Calculated properties

SCAN+rVV10 gives La3CoAl3Si2 (P-62m) a mean density of states in a window of roughly ±0.2 eV centred on EF of 0.351 states/eV per atom.